First-principles data

YPt₆In (space group #123) by r2SCAN meta-GGA -> colour CIELAB (L*) 81, colour CIELAB (a*) 0.00, colour CIELAB (b*) -5, colour CIELAB (C*) 5
TiV₄W₅ (space group #123) by r2SCAN meta-GGA -> colour CIELAB (L*) 79, colour CIELAB (a*) 0.00, colour CIELAB (b*) 2, colour CIELAB (C*) 2